{"compound": "TiWO4", "space_group": "P-42_1m, No. 113", "method": "DFT-LDA", "remark": "doubtful: it includes the strain energy of another functional's geometry", "enthalpy of formation [eV atom⁻¹]": -2.8}
{"compound": "Pb3C2Sn", "space_group": "C222_1, No. 20", "method": "PET-OMat-S (machine-learned potential)", "mean atomic volume [A^3/atom]": 25}
{"compound": "SnSiGe2 (100) surface", "space_group": "Pmn2_1, No. 31", "system": "6.2 Å film with H-terminated surfaces", "method": "DFT (PBE)", "electron affinity [eV]": 3.3}
{"compound": "TaZrPb2O6", "space_group": "P4/mmm, No. 123", "method": "DFT (PBEsol)", "DOS near EF (about ±0.4 eV) [states/eV per atom]": 0.374}
{"compound": "SnSi4Ge5", "space_group": "Cm, No. 8", "system": "neutral Si-site vacancy (site 2 of 4), supercell of 30 atoms", "method": "DFT (r2SCAN)", "calculated energy gap between occupied and unoccupied states [eV]": 0.000}
{"compound": "L11 CuNi (10-10) surface", "system": "5.0 Å thick film", "method": "DFT (PBEsol)", "E_surf [J m⁻²]": 2.4}
{"compound": "Bi2Sb2Te3S3", "space_group": "Cm, No. 8", "method": "PBE+D3(BJ)", "mean Te–neighbor distance (3 nearest neighbors) [Å]": 3.043, "mean S–neighbor distance (3 nearest neighbors) [Å]": 2.797}
{"compound": "beta-disodium disulfide (11-20) surface", "space_group": "P6_3/mmc, No. 194", "system": "11.3 Å thick film", "method": "DFT (PBEsol)", "ionization potential (IP) [eV]": 4.2}